Calculated properties

| Formula | Case | Functional | Electronic DOS in a window of about ±0.2 eV centered on the Fermi energy [states/eV per atom] | Largest atomic spin magnetic moment [μ_B] | Maximum absolute m_orb over all atomic sites [μ_B] |
|---|---|---|---|---|---|
| Fe3Pt2 | (001) film, about 9 Å thick ({100} on the underlying cubic axes), with Mn for the outermost Fe | vdW-DF-cx+SOC | 0.988 | 3.706 | 0.055 |